First-principles data

formula; space group; system; functional; magnetic moment [μB per atom]
TiTaMg2; P4/mmm; on the lattice of TiTaIn2; r2SCAN+rVV10; 0.30
rhombohedral Ti₃Cd₂; R-3m; -; PBEsol+SOC; 0.42